hexagonal La2O3 in P-3m1, Y on La's site next to a vacancy of O, charge -1, spin 1/2, on the O site with 6 La at a mean 2.73 Å, about C1 symmetry, nucleus: La with 7 O at 2.36 to 2.84 Å, with the most spin; PBEsol on HSE06 geometries (remark: this charge is never the stable one; the defect's images may have set the spin's place); integrated spin magnetization in the atom's Voronoi volume 0.076 electrons
bilayer of BP on MoSSe in AbA Ac stacking (sites lettered from the bottom, anions upper case, MoSSe as S-Mo-Se from the bottom), anion positions in capital letters, lowest plane first, strained to remove the lattice mismatch; rev-vdW-DF2 (remark: not checked against measurements); electrostatic potential offset between vacuum plateaus (top minus bottom) 874.0 mV
substitutional Sb on the W site in amorphous W₃₉Si₂₃N₃₈, average over sites; RPBE on r2SCAN geometries (remark: not checked against measurements; a learned potential made the glass); substitutional formation energy referenced to bulk Sb and bulk W 1.72 eV
wurtzite GaN with 8.33% Zn and 8.33% Sn on the cation sublattice, zero pressure, single Ga₄₀Zn₄Sn₄N₄₈ SQS realization, lowest switching path found with all atoms free to move independently, 48 f.u.; r2SCAN+rVV10 (remark: not checked against measurements); ferroelectric switching barrier 114.6 meV per formula unit
Si(001)-2×1 with adsorbed H on all spectator sites, band of the rock of GeH2 bonded to two Ge (mixed with the motion of the slab's own bonds; rock of GeH3 bonded to Ge; one mode per cell) at the reacting site after the step Ge2H6(g) → Ge2H5* + H* (at the two atoms of one dimer (bare Si and bare Ge)), cell covering 2.4 square nanometres; r2SCAN+rVV10 (remark: the product may have lower forms; less sure, as it couples to atoms that were held); harmonic vibrational wavenumber ν̃ 311 cm⁻¹; harmonic frequency ω of the deuterated analog (D for H) 227 cm⁻¹
amorphous mixed oxide of indium, gallium and zinc in the atomic proportions 2:1:3, O atom (bonded to 1 In, 1 Ga and 2 Zn; 2.53 Å from the defect) at interstitial H (charge -1; as H on metal; nearest metals Zn at 1.7 Å, Ga at 1.8 Å, In at 2.6 Å, Ga at 3.0 Å and Zn at 3.0 Å); HSE06 on r2SCAN geometries (remark: such values missed their lab check; a learned potential made the glass; usually not the lowest form at this charge); C_Q (e²qQ/h) of ¹⁷O -2.43 MHz
S atom substituted for the As of an As dangling bond backed by one As, one Ga and one In, near the interface of Al₂O₃ on As-terminated In₀.₅Ga₀.₅As(001), in In₀.₅Ga₀.₅As, 1.3 Å from the lower As-terminated In₀.₅Ga₀.₅As(001)/Al₂O₃ interface (no. 2); TASK (remark: one site in one model; shallow levels aren't counted); thermodynamically stable charge state for EF at the In₀.₅Ga₀.₅As valence band maximum 0.00 e; stable defect charge state at EF = EC of In₀.₅Ga₀.₅As -2 e
O vacancy close to the Si(001)/SiO₂ interface, 5.9 Å into the amorphous SiO2 from interface 1, total charge 0, reaction: Si-Si + a free H atom → Si• + H-Si, or a bridge of H; HISS (remark: one path at one site in one model; an end point may not be fully relaxed; may include a change elsewhere in the stack; the path dips below its start; not checked against measurements); relative energy of the initial state, neutral site plus free H atom as reference 0.05 eV
rutile GeO₂ in P4₂/mnm, no. 136, substitutional molybdenum impurity at the germanium site, charge +1, spin 1/2, about D2h symmetry, nucleus: Ge with 6 O at 1.85 to 1.92 Å, 2.94 Å from the atom with the most spin, mean of 2 alike; HSE (remark: the isotropic part lacks core polarization); ⁷³Ge hyperfine principal value A1 (ordered by increasing magnitude) -43.8 MHz; intermediate-magnitude principal value of the ⁷³Ge hyperfine tensor -44.1 MHz; largest-magnitude principal value of the ⁷³Ge hyperfine tensor -46.7 MHz
amorphous oxide of In and Zn in the atomic ratio 1:2, O atom (neighbours Zn at 1.95 Å (which has 4 O), Zn at 2.00 Å (4 O), In at 2.10 Å (5 O), Zn at 2.45 Å (3 O); 3.34 Å from the defect) at an O vacancy (charge 0; the missing O was bonded to 1 In and 2 Zn; nearest metals Zn at 1.6 Å, Zn at 1.6 Å, In at 1.9 Å, Zn at 3.3 Å and Zn at 3.4 Å); r2SCAN with a full core hole (remark: such values missed their lab check; a learned potential made the glass); O K-edge XAS onset shift vs. the same atom in the defect-free structure -0.35 eV; E_centroid(with defect) − E_centroid(without defect) for the same atom's O K-edge absorption 0.02 eV
InGaZnO₄ in P2/m, no. 10, zinc on the gallium site paired with a substitutional tungsten impurity at the indium site, cation-ordered model, 6-fold O-coordinated In site, mean neighbour distance 2.19 Å, spin moment 1 μB at charge +1 and 2 μB at charge 0, higher-energy local minimum at charge +1; HSE06 + one-dimensional multiphonon theory (remark: other routes probably dominate; such values missed their lab check badly, and real capture can be far faster); electron trapping cross-section at room temperature, direct multiphonon mechanism, trap charge +1 before capture 1.6e-17 cm²; electron trapping cross-section at 150 K, direct multiphonon mechanism, trap charge +1 before capture 1.4e-18 cm²; electron trapping cross-section at 450 K, direct multiphonon mechanism, trap charge +1 before capture 5.3e-17 cm²; direct multiphonon electron capture coefficient at room temperature for the defect in charge state +1 3.8e-10 cm³/s; thermal activation energy of σn near 300 K, electron capture at q = +1 0.09 eV
w-AlN, substitutional silver impurity at the aluminum site, charge +1, spin 3/2, about C3v symmetry, nucleus: N with 3 Al at 1.89 Å and 1 Ag at 2.13 Å, 2.13 Å from the atom with the most spin; PBEsol on HSE06 geometries; ¹⁴N isotropic hyperfine coupling constant 4.24 MHz; ¹⁴N dipolar HFCC A_dip (A∥ = A_iso + 2A_dip) 5.20 MHz; ¹⁴N quadrupole coupling constant e²qQ/h 3.19 MHz; integrated spin magnetization in the atom's Voronoi volume 0.399 electrons
amorphous oxide of In and Ga in the atomic ratio 1:2, O atom (bonded to 2 In and 1 Ga at 1.85 to 2.05 Å), pristine, quenched model 3; r2SCAN with semicore states (remark: such values missed their lab check; a learned potential made the glass); C_Q (e²qQ/h) of ¹⁷O 2.59 MHz
clean Ir(111), ordered monolayer of the thiol C6HF5S (R-SH → RS* + ½ H2, R = pentafluorophenyl), molecules packed at 2.62 per nm², 1 to a cell; rev-vdW-DF2 (remark: not checked against measurements); work function of the surface without the monolayer 5.79 eV
anatase TiO₂ in I4₁/amd, no. 141, substitutional copper impurity at the titanium site, total magnetic moment 3 μB for q = 0 and 2 μB for q = -1; HSE (remark: the same atoms are lower as another defect); ΔQ in the one-dimensional configuration coordinate diagram (0/-1) 2.45 amu^½ Å; maximum ionic displacement between the 0 and -1 charge states 0.20 angstrom
β-Si₃N₄(0001) slab terminated by 6.0 NH₂ and 6.0 NH per square nanometer of surface, N atom (in a molecule with no bond to the surface; bonded to 2 C and Hf; accepting an H bond from N; one of 4 alike) of intact adsorbed Hf(NEtMe)4, coverage 0.67 × 10¹⁴ cm⁻²; r2SCAN on r2SCAN+rVV10 geometries; ground-state q_Bader(N) -1.31 e; q_Bader(N) with the core hole (hole charge included) -1.20 e; adsorbate Bader electron gain in the core-hole state (overstates charge transfer) 0.07; spread of initial-state N 1s binding-energy shifts over like sites (maximum minus minimum) 0.25 eV